Simulation summary

Compound & System & Functional & Remark & Result \\
\hline
Cl-for-O substitution in amorphous Ga-Zn oxide with 2 Ga to every 1 Zn & O site, d(Ga–O) = 1.82, 1.84 Å and d(Zn–O) = 1.95 Å in the defect-free cell & r2SCAN meta-GGA & a learned potential made the glass; not checked against measurements; one site in one model & reaction energy of filling the O vacancy (negative if favourable) (from ½Cl2, charge 0 when empty and +1 when filled, Fermi level at the conduction band minimum) -1.57 eV; reaction energy of filling the O vacancy (negative if favourable) (from ½Cl2, charge +2 when empty and +1 when filled, Fermi level at the conduction band minimum) -2.25 eV \\
N on O's site in amorphous In-Ga oxide (In:Ga = 1:2) & at an O site originally bonded to Ga at 1.94 Å, Ga at 1.97 Å, In at 2.19 Å & HSE06 (relaxed in HSE06) & a learned potential made the glass; not checked against measurements, and a related check on crystals missed; one site in one model & reaction energy of filling the O vacancy (negative if favourable) (from ½N2, charge +2 when empty and -1 when filled, Fermi level at the conduction band minimum) 1.31 eV \\
Cl-for-O substitution in amorphous Ga-Zn oxide with 1 Ga to every 5 Zn & O site, originally CN = 4 with r(O–Zn) = 1.82, 2.05, 2.12, 2.18 Å & HISS & a learned potential made the glass; not checked against measurements; one site in one model; includes a lasting rearrangement of the glass & reaction energy of filling the O vacancy (negative if favourable) (from ½Cl2, charge 0 when empty and +1 when filled, Fermi level at the conduction band minimum) -2.86 eV; reaction energy of filling the O vacancy (negative if favourable) (from ½Cl2, charge +2 when empty and +1 when filled, Fermi level at the conduction band minimum) -3.88 eV \\